Compound, Case, Functional, Remark, "kiz (Maxwellian, Te = 2 eV) [m³/s]", "kiz (Maxwellian, Te = 3 eV) [m³/s]", "kiz (Maxwellian, Te = 5 eV) [m³/s]", "kiz (Maxwellian, Te = 10 eV) [m³/s]"
gaseous Mo(CNMe), name: (methyl isocyanide)molybdenum, binary-encounter-Bethe (BEB) theory on Hartree-Fock orbitals with an ωB97M-V threshold, not checked against measurements; Hartree-Fock's electronic state may differ from DFT's; a ground state's spin is unsure, 1.3e-15, 6.4e-15, 2.8e-14, 1.1e-13
gaseous OsI3, name: osmium triiodide, binary-encounter-Bethe (BEB) theory on Hartree-Fock orbitals with an ωB97M-V threshold, not checked against measurements; Hartree-Fock's electronic state may differ from DFT's, 8.9e-16, 6.6e-15, 3.8e-14, 1.7e-13
gaseous Al(MeCp), name: (methylcyclopentadienyl)aluminium, binary-encounter-Bethe (BEB) theory on Hartree-Fock orbitals with an ωB97M-V threshold, not checked against measurements, 1.3e-15, 7.1e-15, 3.4e-14, 1.4e-13
gaseous Pd(CO)2, name: dicarbonylpalladium, binary-encounter-Bethe (BEB) theory on Hartree-Fock orbitals with an ωB97M-V threshold, not checked against measurements; Hartree-Fock's electronic state may differ from DFT's, 3.5e-16, 2.3e-15, 1.4e-14, 6.8e-14
gaseous MoO2(OiPr), name: isopropoxodioxomolybdenum, binary-encounter-Bethe (BEB) theory on Hartree-Fock orbitals with an ωB97M-V threshold, not checked against measurements; Hartree-Fock's electronic state may differ from DFT's, 1.9e-16, 1.8e-15, 1.4e-14, 8.5e-14
gaseous VOCl3, name: trichlorooxovanadium, binary-encounter-Bethe (BEB) theory on Hartree-Fock orbitals with an ωB97M-V threshold, not checked against measurements; Hartree-Fock's electronic state may differ from DFT's, 1.1e-16, 1.4e-15, 1.2e-14, 7.4e-14
gaseous As(NH2), name: amidoarsenic, binary-encounter-Bethe (BEB) theory on Hartree-Fock orbitals with an ωB97M-V threshold, not checked against measurements; a ground state's spin is unsure, 5.1e-16, 2.9e-15, 1.4e-14, 5.8e-14
gaseous MoF4Cl, name: chlorotetrafluoromolybdenum, binary-encounter-Bethe (BEB) theory on Hartree-Fock orbitals with an ωB97M-V threshold, not checked against measurements; Hartree-Fock's electronic state may differ from DFT's, 5.6e-17, 6.1e-16, 5.7e-15, 4.2e-14